Calculated properties

Compound  Case  Theory  Remark  Mean bond-vector displacement upon doping in cation plane 1 from the face nearest the dopants [Å]  Mean bond-vector displacement upon doping in cation plane 2 from the face nearest the dopants [Å]  Mean bond-vector displacement upon doping in cation plane 3 from the face nearest the dopants [Å]  Mean bond-vector displacement upon doping in cation plane 4 from the face nearest the dopants [Å]  Mean bond-vector displacement upon doping in cation plane 5 from the face nearest the dopants [Å]  Mean bond-vector displacement upon doping in cation plane 6 from the face nearest the dopants [Å]
isolated slab with 6 metal-atom layers built from bulk P21/c HfO2 in the (-111) orientation  with 2 H2O taken up on each face, doped with 1 La for Hf and 1 interstitial H per 44 Å² cell, dopants in the outermost cation layer  r²SCAN+rVV10  not checked against measurements  0.38  0.07  0.02  0.01  0.00  0.00
freestanding ZrO2 membrane with (100) faces and 6 cation layers, derived from the polar oIII polymorph (Pca2_1)  polar axis c, 1×2 cell, bare, doped with 2 Dy for Zr and 1 O vacancy per 51 Å² cell, dopants in the second cation layer  r²SCAN+rVV10  not checked against measurements; the doped film is only metastable  0.42  0.34  0.12  0.04  0.02  0.01
isolated slab of 6 cation layers cleaved from bulk rutile GeO2 (P42/mnm) along the (110) plane  2×1 cell, bare, doped with 1 Hf for Ge per 36 Å² cell, dopants in the second cation layer  r²SCAN+rVV10  not checked against measurements  0.05  0.09  0.02  0.01  0.00  0.01
freestanding Hf0.5Zr0.5O2 membrane with (010) faces and 6 cation layers, derived from the polar oIII polymorph (Pca2_1)  polar axis c, Hf and Zr in alternate planes, 2×1 cell, bare, doped with 2 La for Hf and 1 O vacancy per 53 Å² cell, dopants in the outermost cation layer  r²SCAN+rVV10  not checked against measurements; includes a lasting rearrangement of the host  1.03  0.52  0.15  0.03  0.01  0.00